First-principles data

1. Au$_{3}$NbTe$_{2}$Se$_{2}$ (Cmm2): r2SCAN and r2SCAN+rVV10 electronic contribution to the dielectric constant 9.12, ionic dielectric constant ε$_{ion}$ 0.70, n 3.02, birefringence 0.089, normal-incidence reflectance below the band gap 0.253, optical polarizability 39.6 Å³ per formula unit
2. LaPO$_{4}$ (P2$_{1}$/c), T/K = 600: r2SCAN meta-GGA κ$_{lat}$ (a axis) 2.4 W/m-K, lattice thermal conductivity along [010] 1.8 W/m-K, LTC along the c-axis 2.1 W/m-K
3. L12 Pt$_{3}$Zn (Pm$\bar{3}$m): PBEsol+SOC EPC constant λ 0.60, partial λ of the lowest three phonon branches relative to λ$_{tot}$ 40 %, T$_{c}$ 2.0 K, T$_{c}$^aniso 2.2 K, McMillan T$_{c}$ 2.2 K, superconducting transition temperature from the Allen–Dynes formula 2.3 K
4. KFeSe$_{2}$ (C2/c): r2SCAN+rVV10 and HSE06 strongest IR peak position 245 1/cm, integrated IR intensity (strongest peak) 208 km/mol, total intensity of the IR-active modes 451 km/mol, highest polar longitudinal optical phonon frequency 303 1/cm